HSE06 predicts that a Nb-for-Sn substitution (next to 6 S) in TiSn₂S₂Se₄ (space group P3m1) (25% Nb-doped) (remark: doubtful) has a total magnetization of the cell of 0.389 μ_B and a maximum local spin moment of 0.325 μ_B. HSE06 gives a Sb-for-Te substitution (site 1 of 2) in ordered AlTe₀.₅Se₀.₅ (space group P3m1) (1/8 substitution) (remark: doubtful) a total magnetization of the cell of 0.499 μ_B and a maximum local spin moment of 0.131 μ_B.